LaAgAl3 (100) (#107) (13.1 Å thin film) was studied in PET-MAD-S 1.6 (machine-learned potential), where its surface energy equals 1.19 J/m2.
Within r2SCAN+D3(BJ), Ga2SeS (R3m) is found to have a calculated smallest direct gap of 1.571 eV.